DFT results

At the Tsu-Esaki tunnelling with the PBEsol/HSE06 barrier and PBEsol band mass level, the NbN/HfO₂ (1.8 nm)/SiO₂ (1 nm) gate stack with 1 Sr in the cap plane, 3 N in the oxygen plane and 2 vacancies in the second plane shows a log10 of the gate leakage of -6.73 A/cm².

At the Tsu-Esaki tunnelling with the PBEsol/HSE06 barrier and PBEsol band mass level, TiN on 2.75 nm HfO2 and 0.4 nm SiO2, cap plane with 1 Sc, oxygen plane with 3 vacant, contact plane with 4 vacant shows a log10 of the gate leakage of -5.20 A/cm².

According to Tsu-Esaki tunnelling with the PBEsol/HSE06 barrier and PBEsol band mass, the HfN/2.1 nm HfO₂/0.5 nm SiO₂ gate stack whose O layer contains 2 C and 1 N has a log10 of the gate leakage of -3.52 A/cm².

At the Tsu-Esaki tunnelling with the PBEsol/HSE06 barrier and PBEsol band mass level, NbC on 2.15 nm HfO2 and 0.4 nm SiO2, cap plane with 1 Al and 2 Zr, oxygen plane with 3 vacant, contact plane with 4 vacant, second plane with 2 N shows a log10 of the gate leakage of -5.67 A/cm².

At the Tsu-Esaki tunnelling with the PBEsol/HSE06 barrier and PBEsol band mass level, the TaC electrode on a bilayer dielectric of 2.5-nm-thick HfO₂ and 0.5-nm-thick SiO₂ with 3 carbon atom(s) in the oxygen plane shows a log10 of the gate leakage of -6.39 A/cm².